Crystal	Symmetry	Case	Method	Remark	Result
MgY2GeO6	No. 148	-	PBEsol	-	conduction-band effective mass 0.52 m_e
Ta3WCo2	No. 42	+0.75% equibiaxial strain in (001)	EAM (force field)	-	average volume per atom 15.4 Å³/atom
Lu2TaNbSe8	No. 3	-	HSE06	-	average volume per atom 24.4 Å³/atom
VNi2	No. 63	constrained to the NbNi2 lattice	PBEsol	-	density of states within about 0.4 eV of the Fermi energy 0.988 states/eV per atom; maximum zone-centre vibrational frequency of the computational cell 221.2 cm-1
Cu3Au-type VPt3	-	+1.5% [001] uniaxial strain	r2SCAN	doubtful	average vF 2.923 10⁵ m/s
InHfF5	Imm2	-	r2SCAN+SOC	doubtful	reciprocal of the direction-averaged inverse hole effective mass 1.440 m_e
TiNbNi2Zn2	P-3m1	-	HSE06	-	C33 314.5 GPa; C44 49.37 GPa; Poisson's ratio νH in the Hill approximation 0.309; longitudinal sound speed in the polycrystalline material 5.618 km s⁻¹; transverse sound velocity vt of the polycrystalline aggregate 2.954 km s⁻¹; elastic Debye temperature θD 413.3 K
NbNi2Ga	Immm	-	HISS	-	average volume per atom 12.9 Å³/atom